{"compound": "Ru3Ge", "space_group": "P21", "method": "DFT (r2SCAN)", "density [g/cm³]": 11.23, "energy above competing phases [meV/atom]": 38, "cohesive energy [eV/atom]": 5.79, "states at Fermi level [per eV per atom]": 0.56}
{"compound": "CmPS3", "space_group": "P-1", "method": "r2SCAN+rVV10", "density [g/cm³]": 5.07, "energy above competing phases [meV/atom]": 76, "cohesive energy [eV/atom]": 4.62}